Simulation summary

formula & system & theory & remark & EB(Mo 3d5/2) (EF = 0, calibrated to one experimental line) [eV] & binding energy offset of the molybdenum 3d5/2 photoemission peak from the substrate's own peak [eV] \\
\hline
uncovered (110) face of molybdenum & surface Mo atom (bonded to H and 10 Mo, and to S of the adsorbate; 0.1 Å above the adsorbate-free surface's top heavy atom) beside reacted BuSH (split into C4H9S (on Mo) and H (on Mo)), areal coverage of 0.89 per square nanometer & RPBE ΔSCF on r2SCAN+rVV10 geometries & its lab check passed, but had no case like this; other products may be lower & 227.80 & -0.10 \\